[DFT (r2SCAN)] tungsten mononitride (WN) (No. 221), Al_i center (remark: not checked against measurements): impurity formation energy of Al with μ_Al = E_bulk(Al) = -1.82 eV
[PBEsol on r²SCAN geometries] tungsten disilicide (WSi2) (No. 139), Mo_Si center, chemical potentials bounded by the elemental phases or spontaneous vacancy formation, competing compounds not considered (remark: not checked against measurements; may not be converged with the cell's size): Mo impurity formation energy in the W-rich limit, referenced to bulk Mo = 3.13 eV, Mo impurity formation energy in the Si-rich limit, referenced to bulk Mo = 3.80 eV
[HSE06 on r²SCAN geometries] extra Co atom in organosilicate glass (SiCOH) with one methyl group to each Si, charge state 0, averaged over the lowest-energy site in each cell (remark: not checked against measurements; the glass is a bond-switching model): solution energy relative to an isolated Co atom = -0.53 eV
[rev-vdW-DF2 on r²SCAN+rVV10 geometries] SiBCN glass (H atomic fraction 8%, model stoichiometry Si28B24N54C8H10), one NH3 molecule, lowest-energy solute site in one amorphous cell, centred 1.88 Å from the nearest atom of the solute-free host, minimum solute–host separation r(N–B) = 1.57 Å (remark: not checked against measurements; the glass is a bond-switching model; for the intact gas, which may also react with the glass): E(host + dissolved gas) − E(host) − E(free gas) = -1.13 eV
[r²SCAN+rVV10] low-k organosilicate glass (SiCOH) with a 1:1 CH3:Si ratio (Si22C22O33H66 supercell), one H2O molecule, lowest-energy solute site in one amorphous cell, centred 2.29 Å from the nearest atom of the solute-free host, minimum solute–host separation r(H–O) = 2.09 Å (remark: not checked against measurements; the glass is a bond-switching model): E(host + dissolved gas) − E(host) − E(free gas) = -0.47 eV, solution-energy zero-point correction ΔE_ZPE = 0.07 eV
[rev-vdW-DF2 on r²SCAN+rVV10 geometries] Si3N4 in non-crystalline form, one Ar atom, lowest-energy solute site in one amorphous cell, centred 2.66 Å from the nearest atom of the solute-free host, minimum solute–host separation r(Ar–N) = 2.79 Å (remark: not checked against measurements; a learned potential made the glass): E(host + dissolved gas) − E(host) − E(free gas) = 1.02 eV
[RPBE on r²SCAN geometries] nickel monoaluminide (NiAl) (No. 221), Ag_Ni center, chemical potentials bounded by the elemental phases or spontaneous vacancy formation, competing compounds not considered (remark: not checked against measurements): Ag impurity formation energy in the Ni-rich limit, referenced to bulk Ag = 1.68 eV, Ag impurity formation energy in the Al-rich limit, referenced to bulk Ag = 0.64 eV
[RPBE] cobalt (Co) (No. 225), C_i center, ferromagnetic, lowest-energy site, C coordinated by 6 Co, C referenced to diamond (remark: this method missed its lab check on heats of solution): solution energy E_sol excluding zero-point energy = 0.52 eV